Simulation summary

TaNbO5 (No. 6), W incorporated on the Ta sublattice (W(Ta)), biaxially strained by +2.4% in the ordered crystal's own (001) plane, 1 out of 4; DFT (LDA) (remark: doubtful: it includes the strain energy of another functional's geometry); energy of substitution: 2.88 eV
211 MAX phase vanadium aluminum carbide, Zn incorporated on the Al sublattice (Zn(Al)), 12.5% Zn doping; DFT-r2SCAN; unit-cell parameter a: 2.884 Å; cell length c: 13.13 Å; average bond length at the dopant site (12 nearest neighbors): 2.803 Å; change in cell volume per atom: -0.047 %
InBiSc2Te6 (No. 6); DFT-HSE06 (remark: doubtful: it includes the strain energy of another functional's geometry); energy relative to the composition-weighted average of BiScTe3 and InScTe3 in their R3m forms: 1.153 meV per atom
In6Al (No. 12), neutral vacant Al site (Va(Al)), in the aluminum-rich limit, using a cell of 35 atoms; PET-OMAD-S (machine-learned potential); formation energy E_f: -0.13 eV